Simulation summary

* a-InGaZnO<sub>4</sub> obtained at a quenching rate of 270 K ps⁻¹, Zn atom (bonded to 5 O; 3.46 Å from the defect) at an O vacancy holding one H (charge +1; as H on metal; the missing O was bonded to 2 In and 2 Zn; nearest metals Zn at 2.0 Å, Zn at 2.0 Å, In at 2.1 Å, Zn at 3.2 Å and Ga at 3.3 Å): r2SCAN (remark: such values missed their lab check; a learned potential made the glass; includes a lasting rearrangement of the glass) nuclear quadrupole coupling constant C_Q of ⁶⁷Zn -15.9 MHz, electric field gradient asymmetry parameter 0.66